Relaxed structures from a DFT study of these cases:
- HfCl4 adsorbed on a full inhibitor layer of butanethiol (bound by BuSH + NH2* → C4H9S* + NH3; 3.4 per nm²) on Si(100)-(2×1), with one NH2 and one H on each dimer, and every NH2 on the same side of the row
- the reaction [C4H9S]* + HfCl4 → Cl* + [C4H9S]HfCl3 at a full inhibitor layer of butanethiol (bound by BuSH + NH2* → C4H9S* + NH3; 3.4 per nm²) on Si(100)-(2×1), with one NH2 and one H on each dimer, and every NH2 on the same side of the row
- HfCl4 adsorbed on a full inhibitor layer of butanethiol (bound by BuSH + NH2* → C4H9S* + NH3; 3.4 per nm²), less one molecule per cell, on Si(100)-(2×1), with one NH2 and one H on each dimer, and every NH2 on the same side of the row
- the reaction [C4H9S]* + HfCl4 → Cl* + [C4H9S]HfCl3 at a full inhibitor layer of butanethiol (bound by BuSH + NH2* → C4H9S* + NH3; 3.4 per nm²), less one molecule per cell, on Si(100)-(2×1), with one NH2 and one H on each dimer, and every NH2 on the same side of the row
- the reaction N-H* + HfCl4 → N-HfCl3* + HCl at a full inhibitor layer of butanethiol (bound by BuSH + NH2* → C4H9S* + NH3; 3.4 per nm²), less one molecule per cell, on Si(100)-(2×1), with one NH2 and one H on each dimer, and every NH2 on the same side of the row

They can include metastable forms and reference structures, such as a clean host or a free molecule. Learned potentials proposed many of the starting structures, and made any amorphous part.

A slab (C16Cl4H56HfS4Si56), relaxed in r2SCAN+rVV10 with the first 32 atoms held:
137
Lattice="10.8715 0 0 0 10.8715 0 0 0 30" pbc="T T F"
H 0.806 0.806 6.005
H 6.239 0.804 6
H 1.912 1.912 6.005
H 7.35 1.914 6
H 3.524 3.524 6.005
H 8.957 3.522 6
H 4.63 4.63 6.005
H 10.068 4.632 6
H 0.804 6.239 6
H 6.242 6.242 6.005
H 7.348 7.348 6.005
H 1.914 7.35 6
H 3.522 8.957 6
H 8.959 8.959 6.005
H 4.632 10.068 6
H 10.066 10.066 6.005
Si 0 0 6.928
Si 5.436 0 6.928
Si 2.718 2.718 6.928
Si 8.154 2.718 6.928
Si 0 5.436 6.928
Si 5.436 5.436 6.928
Si 2.718 8.154 6.928
Si 8.154 8.154 6.928
Si 4.077 1.359 8.287
Si 9.513 1.359 8.287
Si 1.359 4.077 8.287
Si 6.795 4.077 8.287
Si 4.077 6.795 8.287
Si 9.513 6.795 8.287
Si 1.359 9.513 8.287
Si 6.795 9.513 8.287
Si 8.132 0.017 9.643
Si 5.452 2.699 9.649
Si 10.848 2.748 9.638
Si 8.174 5.417 9.647
Si 2.692 5.462 9.644
Si 0.025 8.125 9.647
Si 5.419 8.174 9.645
Si 2.747 10.846 9.642
Si 1.367 1.37 10.901
Si 4.066 4.086 10.927
Si 6.789 6.79 10.935
Si 9.506 9.498 10.92
Si 6.792 1.352 11.074
Si 9.521 4.089 11.08
Si 1.364 6.794 11.095
Si 4.083 9.503 11.081
Si 2.706 2.727 12.243
Si 0.016 10.867 12.193
Si 5.423 5.437 12.256
Si 8.161 8.132 12.262
Si 8.156 2.719 12.45
Si 0.007 5.439 12.504
Si 2.737 8.147 12.494
Si 5.436 10.863 12.481
Si 9.608 1.296 13.658
Si 4.011 1.442 13.707
Si 6.736 4.142 13.702
Si 6.854 9.42 13.741
Si 1.305 9.61 13.691
Si 1.416 3.992 13.764
Si 4.134 6.701 13.785
Si 9.458 6.868 13.774
Si 2.218 0.534 14.915
Si 4.972 3.199 14.93
Si 10.416 8.691 14.94
Si 8.682 10.378 14.855
Si 0.47 2.196 14.977
Si 3.237 4.859 15.003
Si 7.669 5.891 14.966
Si 5.964 7.604 14.982
H 2.626 0.195 16.305
H 5.332 2.82 16.326
H 7.998 5.415 16.337
H 0.042 8.396 16.304
H 3.088 7.81 16.448
Cl 7.985 0.316 16.688
H 0.563 5.225 16.767
H 3.651 9.465 16.812
S 10.653 2.681 16.945
S 2.937 4.939 17.115
S 5.398 7.853 17.081
C 3.668 8.426 17.141
H 1.34 6.76 17.204
H 0.824 0.543 17.325
C 1.296 5.694 17.428
Cl 8.492 8.001 17.485
C 0.299 1.238 17.978
H 6.389 2.258 18.223
H 1.054 8.537 18.21
H 10.256 0.751 18.317
H 1.952 10.022 18.417
S 5.218 0.177 18.586
H 9.68 5.559 18.608
C 3.181 8.298 18.577
H 1.859 2.453 18.824
C 1.851 9.003 18.797
Hf 6.989 9.369 18.758
C 0.935 5.445 18.886
H 3.135 7.242 18.854
H 4.094 2.876 18.997
H 10.43 7.08 19.026
C 5.95 1.793 19.109
H 0.955 4.369 19.068
C 1.164 1.675 19.154
H 3.911 8.756 19.248
C 10.443 6.012 19.252
H 5.849 4.584 19.361
H 1.79 0.834 19.47
H 1.698 5.886 19.536
C 4.888 2.683 19.726
H 6.749 1.598 19.822
H 10.489 2.901 20.016
Cl 8.551 10.522 20.075
C 5.472 4.007 20.214
C 0.341 2.146 20.346
H 3.594 5.073 20.331
C 1.461 9.041 20.268
Cl 6.318 7.911 20.444
H 0.49 9.52 20.411
H 4.424 2.155 20.566
H 10.618 1.306 20.712
C 10.071 5.811 20.714
H 1.398 8.033 20.683
H 2.205 9.591 20.849
H 6.335 3.807 20.859
H 9.11 6.279 20.934
C 4.44 4.824 20.977
H 9.994 4.753 20.969
H 1.769 3.571 21.148
H 4.86 5.757 21.351
H 10.818 6.255 21.377
C 1.204 2.694 21.472
H 1.926 1.943 21.804
H 4.052 4.261 21.829
H 0.603 2.983 22.335

A slab (C12ClH47S3Si56), relaxed in r2SCAN+rVV10 with the first 32 atoms held:
119
Lattice="10.8715 0 0 0 10.8715 0 0 0 30" pbc="T T F"
H 0.806 0.806 6.005
H 6.239 0.804 6
H 1.912 1.912 6.005
H 7.35 1.914 6
H 3.524 3.524 6.005
H 8.957 3.522 6
H 4.63 4.63 6.005
H 10.068 4.632 6
H 0.804 6.239 6
H 6.242 6.242 6.005
H 7.348 7.348 6.005
H 1.914 7.35 6
H 3.522 8.957 6
H 8.959 8.959 6.005
H 4.632 10.068 6
H 10.066 10.066 6.005
Si 0 0 6.928
Si 5.436 0 6.928
Si 2.718 2.718 6.928
Si 8.154 2.718 6.928
Si 0 5.436 6.928
Si 5.436 5.436 6.928
Si 2.718 8.154 6.928
Si 8.154 8.154 6.928
Si 4.077 1.359 8.287
Si 9.513 1.359 8.287
Si 1.359 4.077 8.287
Si 6.795 4.077 8.287
Si 4.077 6.795 8.287
Si 9.513 6.795 8.287
Si 1.359 9.513 8.287
Si 6.795 9.513 8.287
Si 8.129 0.02 9.641
Si 5.456 2.697 9.645
Si 10.849 2.744 9.641
Si 8.172 5.418 9.647
Si 2.698 5.459 9.644
Si 0.026 8.127 9.644
Si 5.414 8.175 9.647
Si 2.741 10.847 9.645
Si 1.361 1.364 10.914
Si 4.079 4.084 10.925
Si 6.788 6.794 10.934
Si 9.508 9.504 10.913
Si 6.788 1.351 11.077
Si 9.518 4.086 11.077
Si 1.373 6.8 11.086
Si 4.074 9.506 11.086
Si 2.719 2.722 12.235
Si 8.156 8.151 12.247
Si 0 10.867 12.214
Si 5.427 5.439 12.261
Si 8.153 2.717 12.454
Si 0.02 5.438 12.477
Si 2.733 8.146 12.505
Si 5.429 10.862 12.484
Si 9.588 1.296 13.686
Si 4.002 1.435 13.722
Si 1.44 4.005 13.733
Si 6.735 4.134 13.713
Si 9.466 6.868 13.725
Si 6.849 9.425 13.739
Si 1.285 9.599 13.715
Si 4.151 6.713 13.79
Si 2.191 0.531 14.929
Si 0.469 2.233 14.945
Si 4.965 3.198 14.946
Si 7.701 5.897 14.926
Si 10.353 8.695 14.922
Si 8.648 10.387 14.898
Si 3.247 4.878 14.994
Si 6.003 7.589 14.984
H 2.572 0.143 16.314
H 5.336 2.818 16.341
H 8.06 5.516 16.325
H 10.689 8.415 16.343
H 0.626 5.721 16.367
H 3.521 8.484 16.501
Cl 8.132 0.037 16.851
S 10.63 2.853 16.875
H 1.585 7.123 16.884
H 4.517 9.853 17.027
S 2.841 5.073 17.086
C 1.319 6.093 17.129
S 5.752 7.781 17.091
C 4.251 8.816 17.247
H 0.263 0.701 17.847
H 1.699 1.747 17.768
H 9.617 6.599 17.785
C 0.639 1.713 18.02
H 1.676 9.217 18.073
C 0.678 5.993 18.504
C 10.275 6.821 18.632
H 10.512 7.888 18.561
C 3.678 8.677 18.65
H 0.437 4.942 18.687
H 2.635 10.559 18.658
H 3.469 7.619 18.841
C 2.409 9.502 18.838
H 9.276 2.826 19.317
H 1.4 6.29 19.273
H 4.433 8.985 19.382
C 0.433 2.128 19.467
H 0.878 3.115 19.627
H 9.419 1.139 19.756
C 9.855 2.129 19.932
C 9.538 6.541 19.934
H 9.246 5.489 19.993
H 8.632 7.143 20.012
H 1.011 1.431 20.087
C 1.798 9.337 20.223
H 0.859 9.886 20.312
H 1.588 8.287 20.437
H 10.167 6.76 20.801
H 2.476 9.703 20.998
C 9.731 2.507 21.401
H 10.15 3.5 21.583
H 8.69 2.521 21.727
H 10.271 1.801 22.036

A slab (C12Cl4H49HfNS3Si56), relaxed in r2SCAN+rVV10 with the first 32 atoms held:
126
Lattice="10.8715 0 0 0 10.8715 0 0 0 30" pbc="T T F"
H 0.806 0.806 6.005
H 6.239 0.804 6
H 1.912 1.912 6.005
H 7.35 1.914 6
H 3.524 3.524 6.005
H 8.957 3.522 6
H 4.63 4.63 6.005
H 10.068 4.632 6
H 0.804 6.239 6
H 6.242 6.242 6.005
H 7.348 7.348 6.005
H 1.914 7.35 6
H 3.522 8.957 6
H 8.959 8.959 6.005
H 4.632 10.068 6
H 10.066 10.066 6.005
Si 0 0 6.928
Si 5.436 0 6.928
Si 2.718 2.718 6.928
Si 8.154 2.718 6.928
Si 0 5.436 6.928
Si 5.436 5.436 6.928
Si 2.718 8.154 6.928
Si 8.154 8.154 6.928
Si 4.077 1.359 8.287
Si 9.513 1.359 8.287
Si 1.359 4.077 8.287
Si 6.795 4.077 8.287
Si 4.077 6.795 8.287
Si 9.513 6.795 8.287
Si 1.359 9.513 8.287
Si 6.795 9.513 8.287
Si 8.129 0.024 9.638
Si 5.461 2.696 9.645
Si 10.846 2.743 9.638
Si 2.697 5.458 9.639
Si 0.022 8.138 9.645
Si 5.418 8.172 9.641
Si 2.739 10.846 9.649
Si 8.173 5.413 9.65
Si 1.349 1.364 10.916
Si 4.082 4.084 10.916
Si 6.794 6.798 10.934
Si 9.508 9.524 10.92
Si 6.798 1.353 11.081
Si 9.512 4.07 11.084
Si 1.365 6.798 11.072
Si 4.086 9.502 11.08
Si 10.853 0.019 12.245
Si 2.726 2.713 12.218
Si 8.167 8.158 12.246
Si 5.428 5.442 12.253
Si 8.157 2.701 12.489
Si 0.009 5.438 12.463
Si 2.731 8.14 12.478
Si 5.453 10.852 12.478
Si 4.003 1.402 13.694
Si 1.445 4.015 13.693
Si 6.728 4.138 13.713
Si 9.457 6.859 13.721
Si 1.294 9.591 13.68
Si 9.594 1.307 13.785
Si 4.157 6.733 13.771
Si 6.885 9.435 13.751
Si 2.177 0.526 14.882
Si 4.925 3.192 14.886
Si 3.247 4.89 14.947
Si 7.675 5.912 14.928
Si 10.413 8.647 14.918
Si 0.528 2.275 14.969
Si 5.99 7.622 14.977
Si 8.699 10.331 14.981
H 2.482 0.154 16.283
H 5.226 2.842 16.303
H 8.061 5.542 16.312
H 10.856 8.33 16.299
H 7.107 1.939 16.466
H 3.852 9.474 16.456
H 5.396 10.346 16.459
H 8.86 2.158 16.624
N 0.196 2.864 16.564
H 1.283 6.685 16.818
H 0.856 3.567 16.89
H 2.909 7.401 16.937
S 5.701 8.037 17.049
C 4.783 9.621 17.005
C 7.975 1.723 17.09
S 3.016 5.021 17.074
S 8.128 10.755 17.073
H 0.083 2.169 17.293
C 2.231 6.653 17.357
H 6.706 4.002 17.771
H 3.302 0.947 17.941
H 5.015 1.284 18.024
H 8.418 4.28 18.039
Cl 9.073 7.55 18.279
C 4.528 10.103 18.43
Cl 0.459 0.001 18.497
C 4.209 0.723 18.51
C 7.777 2.278 18.488
C 7.535 3.784 18.454
C 2.019 6.896 18.846
H 1.671 7.932 18.945
H 3.712 9.525 18.876
H 6.935 1.783 18.977
H 5.417 9.905 19.036
H 8.659 2.066 19.103
H 1.203 6.266 19.215
H 4.112 7.202 19.239
Hf 9.509 9.593 19.29
H 3.523 5.636 19.73
C 3.262 6.698 19.709
C 7.217 4.345 19.832
H 7.041 5.421 19.786
C 4.035 1.198 19.945
H 3.805 2.264 19.982
H 6.322 3.874 20.246
H 3.218 0.662 20.434
H 4.942 1.025 20.53
H 8.039 4.167 20.529
Cl 7.71 10.443 20.5
C 3.072 7.209 21.129
H 2.868 8.282 21.137
Cl 10.649 8.797 21.153
H 2.229 6.715 21.618
H 3.962 7.031 21.734

A slab (C12Cl4H49HfNS3Si56), relaxed in r2SCAN+rVV10 with the first 32 atoms held:
126
Lattice="10.8715 0 0 0 10.8715 0 0 0 30" pbc="T T F"
H 0.806 0.806 6.005
H 6.239 0.804 6
H 1.912 1.912 6.005
H 7.35 1.914 6
H 3.524 3.524 6.005
H 8.957 3.522 6
H 4.63 4.63 6.005
H 10.068 4.632 6
H 0.804 6.239 6
H 6.242 6.242 6.005
H 7.348 7.348 6.005
H 1.914 7.35 6
H 3.522 8.957 6
H 8.959 8.959 6.005
H 4.632 10.068 6
H 10.066 10.066 6.005
Si 0 0 6.928
Si 5.436 0 6.928
Si 2.718 2.718 6.928
Si 8.154 2.718 6.928
Si 0 5.436 6.928
Si 5.436 5.436 6.928
Si 2.718 8.154 6.928
Si 8.154 8.154 6.928
Si 4.077 1.359 8.287
Si 9.513 1.359 8.287
Si 1.359 4.077 8.287
Si 6.795 4.077 8.287
Si 4.077 6.795 8.287
Si 9.513 6.795 8.287
Si 1.359 9.513 8.287
Si 6.795 9.513 8.287
Si 8.129 0.023 9.642
Si 5.46 2.692 9.649
Si 10.844 2.744 9.632
Si 8.168 5.425 9.647
Si 2.701 5.456 9.642
Si 5.414 8.172 9.641
Si 2.751 10.84 9.639
Si 0.017 8.136 9.654
Si 1.363 1.36 10.886
Si 4.084 4.082 10.926
Si 6.784 6.805 10.94
Si 9.497 9.52 10.934
Si 6.792 1.343 11.089
Si 9.508 4.082 11.066
Si 1.372 6.795 11.078
Si 4.087 9.498 11.085
Si 0.018 0.011 12.213
Si 2.715 2.707 12.208
Si 5.441 5.431 12.268
Si 8.125 8.176 12.273
Si 8.155 2.719 12.461
Si 0.008 5.432 12.454
Si 2.743 8.134 12.493
Si 5.441 10.842 12.5
Si 9.62 1.328 13.687
Si 3.984 1.404 13.689
Si 1.439 4.001 13.69
Si 6.731 4.125 13.739
Si 9.445 6.86 13.689
Si 1.302 9.584 13.69
Si 4.169 6.712 13.788
Si 6.862 9.452 13.836
Si 2.181 0.513 14.904
Si 4.917 3.172 14.907
Si 7.717 5.891 14.946
Si 10.366 8.668 14.866
Si 8.741 10.417 14.925
Si 0.508 2.257 14.96
Si 3.222 4.881 14.959
Si 5.993 7.58 15.037
H 2.533 0.128 16.302
H 5.232 2.733 16.291
H 8.206 5.512 16.296
H 10.674 8.359 16.281
N 0.102 2.829 16.535
H 2.399 7.447 16.45
H 4.659 10.111 16.467
H 0.866 6.584 16.709
H 6.975 1.479 16.942
H 8.502 2.376 16.898
H 0.751 3.496 16.943
S 2.781 5.147 17.042
H 6.354 10.137 17.029
S 8.861 10.842 17.022
C 1.873 6.738 17.1
S 5.374 7.938 17.132
H 10.69 2.144 17.223
C 5.347 9.779 17.249
C 7.975 1.543 17.371
H 3.609 1 18.014
Cl 6.067 4.72 17.994
H 2.047 9.327 18.01
H 5.29 1.449 18.167
H 0.386 8.813 18.19
C 1.844 7.253 18.533
Cl 8.69 7.756 18.494
C 4.501 0.853 18.632
C 1.382 8.705 18.624
C 4.886 10.246 18.622
C 7.918 1.694 18.889
H 2.849 7.171 18.961
H 4.032 9.65 18.957
H 7.25 2.527 19.129
H 1.19 6.615 19.139
H 10 1.204 19.177
Hf 6.834 6.548 19.212
H 7.462 0.792 19.315
H 9.636 2.927 19.271
H 5.685 10.068 19.347
C 9.271 1.933 19.553
C 4.246 1.366 20.042
H 3.963 2.42 20.032
C 1.361 9.212 20.059
H 1.086 10.268 20.102
H 3.444 0.803 20.526
H 2.338 9.098 20.536
Cl 5.293 7.542 20.644
H 5.142 1.266 20.66
H 0.636 8.655 20.655
Cl 7.973 5.297 20.815
C 9.19 1.813 21.068
H 8.904 0.8 21.359
H 10.147 2.04 21.54
H 8.446 2.501 21.474

A slab (C12Cl4H49HfNS3Si56), relaxed in r2SCAN+rVV10 with the first 32 atoms held:
126
Lattice="10.8715 0 0 0 10.8715 0 0 0 30" pbc="T T F"
H 0.806 0.806 6.005
H 6.239 0.804 6
H 1.912 1.912 6.005
H 7.35 1.914 6
H 3.524 3.524 6.005
H 8.957 3.522 6
H 4.63 4.63 6.005
H 10.068 4.632 6
H 0.804 6.239 6
H 6.242 6.242 6.005
H 7.348 7.348 6.005
H 1.914 7.35 6
H 3.522 8.957 6
H 8.959 8.959 6.005
H 4.632 10.068 6
H 10.066 10.066 6.005
Si 0 0 6.928
Si 5.436 0 6.928
Si 2.718 2.718 6.928
Si 8.154 2.718 6.928
Si 0 5.436 6.928
Si 5.436 5.436 6.928
Si 2.718 8.154 6.928
Si 8.154 8.154 6.928
Si 4.077 1.359 8.287
Si 9.513 1.359 8.287
Si 1.359 4.077 8.287
Si 6.795 4.077 8.287
Si 4.077 6.795 8.287
Si 9.513 6.795 8.287
Si 1.359 9.513 8.287
Si 6.795 9.513 8.287
Si 8.133 0.023 9.641
Si 5.465 2.692 9.643
Si 10.847 2.74 9.642
Si 8.177 5.41 9.65
Si 2.694 5.462 9.639
Si 0.017 8.143 9.649
Si 5.416 8.171 9.641
Si 2.736 10.847 9.652
Si 1.342 1.357 10.928
Si 4.083 4.082 10.905
Si 6.797 6.796 10.928
Si 9.508 9.528 10.937
Si 6.804 1.353 11.083
Si 9.516 4.068 11.089
Si 1.359 6.801 11.074
Si 4.08 9.498 11.08
Si 2.725 2.72 12.209
Si 5.435 5.432 12.239
Si 10.855 0.012 12.282
Si 8.156 8.158 12.251
Si 8.166 2.698 12.497
Si 0.006 5.443 12.47
Si 2.719 8.144 12.485
Si 5.454 10.847 12.47
Si 4.001 1.399 13.667
Si 1.451 4.02 13.694
Si 6.735 4.139 13.711
Si 4.158 6.723 13.74
Si 9.446 6.864 13.726
Si 1.293 9.583 13.732
Si 9.592 1.307 13.819
Si 6.871 9.429 13.761
Si 2.198 0.539 14.896
Si 4.938 3.168 14.867
Si 3.278 4.882 14.932
Si 7.66 5.923 14.931
Si 0.543 2.286 14.98
Si 5.95 7.62 14.984
Si 10.394 8.636 14.961
Si 8.669 10.331 15.006
H 2.566 0.233 16.297
H 7.302 2.075 16.274
H 5.233 2.788 16.279
H 8.065 5.553 16.309
H 10.81 8.253 16.337
H 5.047 10.222 16.443
N 0.263 2.935 16.563
H 2.125 7.093 16.62
H 8.985 2.115 16.816
H 0.961 3.622 16.84
H 3.573 9.285 16.761
C 7.984 1.771 17.071
S 3.216 4.983 17.066
S 5.564 7.947 17.055
C 4.585 9.491 17.115
S 7.944 10.798 17.054
H 0.163 2.268 17.32
H 0.301 5.64 17.514
C 2.279 6.495 17.521
H 6.611 4.093 17.579
H 4.55 1.218 18.008
H 8.289 4.31 18.04
Cl 0.306 0.045 18.226
C 0.968 6.165 18.209
H 2.946 7.056 18.181
H 2.967 0.548 18.326
C 7.348 3.843 18.35
Cl 8.675 7.669 18.268
C 7.535 2.331 18.408
H 0.473 7.11 18.445
C 4.584 10.008 18.548
C 4.002 0.541 18.675
H 6.602 1.855 18.724
H 5.613 10.012 18.921
H 8.278 2.092 19.175
H 4.026 9.316 19.188
Hf 9.423 9.658 19.187
H 1.756 4.483 19.302
H 10.148 4.255 19.379
C 1.131 5.363 19.495
H 6.78 5.5 19.625
C 6.898 4.417 19.685
H 5.94 3.989 19.989
C 4.054 1.059 20.105
C 10.669 4.917 20.077
H 3.661 2.075 20.172
H 1.675 5.973 20.224
H 10.016 5.77 20.271
H 5.077 1.067 20.489
H 7.626 4.2 20.471
Cl 7.869 10.616 20.619
H 3.459 0.427 20.769
Cl 10.812 8.726 20.818
H 10.805 4.376 21.015

A slab (C12H49NS3Si56), relaxed in r2SCAN+rVV10 with the first 32 atoms held:
121
Lattice="10.8715 0 0 0 10.8715 0 0 0 27.5" pbc="T T F"
H 0.806 0.806 6.005
H 6.239 0.804 6
H 1.912 1.912 6.005
H 7.35 1.914 6
H 3.524 3.524 6.005
H 8.957 3.522 6
H 4.63 4.63 6.005
H 10.068 4.632 6
H 0.804 6.239 6
H 6.242 6.242 6.005
H 7.348 7.348 6.005
H 1.914 7.35 6
H 3.522 8.957 6
H 8.959 8.959 6.005
H 4.632 10.068 6
H 10.066 10.066 6.005
Si 0 0 6.928
Si 5.436 0 6.928
Si 2.718 2.718 6.928
Si 8.154 2.718 6.928
Si 0 5.436 6.928
Si 5.436 5.436 6.928
Si 2.718 8.154 6.928
Si 8.154 8.154 6.928
Si 4.077 1.359 8.287
Si 9.513 1.359 8.287
Si 1.359 4.077 8.287
Si 6.795 4.077 8.287
Si 4.077 6.795 8.287
Si 9.513 6.795 8.287
Si 1.359 9.513 8.287
Si 6.795 9.513 8.287
Si 8.131 0.022 9.641
Si 5.456 2.697 9.646
Si 10.848 2.74 9.638
Si 8.17 5.42 9.646
Si 2.698 5.458 9.643
Si 0.022 8.134 9.646
Si 5.413 8.174 9.642
Si 2.746 10.844 9.643
Si 1.361 1.358 10.907
Si 4.079 4.083 10.927
Si 6.789 6.803 10.933
Si 9.51 9.517 10.924
Si 6.79 1.349 11.078
Si 9.51 4.077 11.07
Si 1.367 6.799 11.078
Si 4.082 9.503 11.084
Si 0.011 0.001 12.231
Si 2.717 2.712 12.227
Si 5.433 5.442 12.258
Si 8.148 8.168 12.253
Si 8.155 2.708 12.461
Si 0.006 5.435 12.459
Si 2.731 8.143 12.492
Si 5.444 10.852 12.487
Si 9.598 1.301 13.709
Si 3.992 1.403 13.706
Si 1.426 4.006 13.707
Si 6.731 4.129 13.716
Si 9.445 6.856 13.703
Si 1.297 9.584 13.719
Si 4.159 6.728 13.776
Si 6.871 9.445 13.779
Si 2.175 0.532 14.919
Si 4.923 3.195 14.893
Si 3.237 4.887 14.938
Si 7.684 5.899 14.929
Si 10.367 8.65 14.906
Si 0.479 2.258 14.957
Si 5.997 7.608 14.992
Si 8.713 10.376 14.951
H 2.514 0.187 16.33
H 8.03 2.208 16.325
H 5.224 2.86 16.312
H 8.08 5.541 16.323
H 10.684 8.316 16.32
H 2.306 7.35 16.408
H 5.27 10.216 16.419
N 0.008 2.798 16.533
H 6.627 1.285 16.892
H 0.685 3.378 17.019
H 0.92 6.416 16.988
H 3.84 9.332 16.968
S 8.643 10.85 17.05
C 7.668 1.531 17.106
S 2.954 5.117 17.055
S 5.822 7.961 17.093
H 10.519 2.08 17.151
C 1.967 6.656 17.185
C 4.891 9.533 17.188
H 7.106 4.102 17.789
H 4.457 1.253 17.977
H 1.515 9.248 17.977
C 7.797 2.183 18.475
H 5.854 3.113 18.506
H 3.147 0.276 18.597
H 8.841 2.473 18.641
C 6.902 3.411 18.613
C 2.144 7.269 18.564
H 0.233 8.264 18.64
C 5.05 10.14 18.573
H 3.203 7.507 18.71
H 6.108 10.368 18.74
C 4.202 0.524 18.755
C 1.29 8.518 18.765
H 7.551 1.453 19.255
H 1.888 6.526 19.328
H 4.773 9.398 19.33
C 7.096 4.126 19.942
H 6.446 4.999 20.015
C 4.381 1.151 20.131
H 8.127 4.466 20.057
C 1.506 9.149 20.133
H 3.795 2.067 20.23
H 0.921 10.062 20.249
H 5.427 1.404 20.315
H 2.557 9.404 20.286
H 6.868 3.466 20.783
H 4.066 0.464 20.919
H 1.216 8.461 20.931

A slab (C12H49NS3Si56), relaxed in r2SCAN+rVV10 with the first 32 atoms held:
121
Lattice="10.8715 0 0 0 10.8715 0 0 0 27.5" pbc="T T F"
H 0.806 0.806 6.005
H 6.239 0.804 6
H 1.912 1.912 6.005
H 7.35 1.914 6
H 3.524 3.524 6.005
H 8.957 3.522 6
H 4.63 4.63 6.005
H 10.068 4.632 6
H 0.804 6.239 6
H 6.242 6.242 6.005
H 7.348 7.348 6.005
H 1.914 7.35 6
H 3.522 8.957 6
H 8.959 8.959 6.005
H 4.632 10.068 6
H 10.066 10.066 6.005
Si 0 0 6.928
Si 5.436 0 6.928
Si 2.718 2.718 6.928
Si 8.154 2.718 6.928
Si 0 5.436 6.928
Si 5.436 5.436 6.928
Si 2.718 8.154 6.928
Si 8.154 8.154 6.928
Si 4.077 1.359 8.287
Si 9.513 1.359 8.287
Si 1.359 4.077 8.287
Si 6.795 4.077 8.287
Si 4.077 6.795 8.287
Si 9.513 6.795 8.287
Si 1.359 9.513 8.287
Si 6.795 9.513 8.287
Si 8.131 0.021 9.641
Si 5.457 2.696 9.647
Si 10.848 2.742 9.639
Si 8.17 5.421 9.648
Si 2.698 5.458 9.643
Si 0.023 8.133 9.647
Si 5.414 8.174 9.645
Si 2.746 10.842 9.642
Si 1.36 1.355 10.905
Si 4.08 4.082 10.928
Si 6.79 6.803 10.938
Si 9.509 9.514 10.924
Si 6.791 1.347 11.078
Si 9.513 4.082 11.072
Si 1.37 6.799 11.079
Si 4.08 9.503 11.087
Si 0.008 0 12.23
Si 2.719 2.705 12.223
Si 5.429 5.443 12.263
Si 8.152 8.166 12.259
Si 8.156 2.711 12.456
Si 0.01 5.438 12.464
Si 2.731 8.142 12.497
Si 5.443 10.852 12.488
Si 9.595 1.304 13.704
Si 3.996 1.405 13.708
Si 1.428 3.996 13.701
Si 6.737 4.129 13.712
Si 9.456 6.862 13.716
Si 1.295 9.586 13.719
Si 4.154 6.726 13.788
Si 6.868 9.443 13.778
Si 2.18 0.531 14.918
Si 4.933 3.197 14.897
Si 3.235 4.87 14.935
Si 7.692 5.895 14.927
Si 10.358 8.674 14.916
Si 8.696 10.391 14.95
Si 0.479 2.25 14.955
Si 6.004 7.599 14.991
H 1.526 6.938 16.2
H 2.519 0.178 16.327
H 7.957 2.205 16.334
H 5.232 2.862 16.316
H 8.084 5.537 16.324
H 10.666 8.381 16.344
N 10.858 2.764 16.537
H 5.375 10.223 16.459
H 0.464 5.567 16.566
H 6.574 1.269 16.924
C 1.309 6.156 16.933
H 3.897 9.349 16.89
S 2.78 5.056 17.025
C 7.616 1.524 17.121
H 10.416 2.041 17.096
H 0.711 3.225 17.079
S 5.845 7.942 17.092
S 8.606 10.854 17.053
C 4.934 9.526 17.181
H 7.084 4.102 17.804
H 1.931 8.667 17.892
H 4.444 1.213 18.013
C 1.013 6.777 18.29
H 10.864 7.178 18.266
C 7.76 2.178 18.488
H 5.826 3.127 18.529
H 3.12 0.224 18.581
H 8.807 2.458 18.648
C 6.877 3.415 18.63
H 3.008 7.499 18.639
C 5.019 10.086 18.592
C 1.985 7.889 18.664
C 4.171 0.47 18.772
H 6.068 10.3 18.824
H 1.016 5.996 19.06
H 7.51 1.452 19.27
H 4.693 9.322 19.306
C 7.086 4.131 19.956
H 6.44 5.006 20.034
C 1.681 8.497 20.025
H 0.674 8.921 20.047
H 8.121 4.467 20.061
C 4.312 1.072 20.163
H 3.719 1.982 20.265
H 2.382 9.296 20.271
H 5.353 1.326 20.377
H 6.864 3.472 20.799
H 1.743 7.745 20.815
H 3.982 0.368 20.93
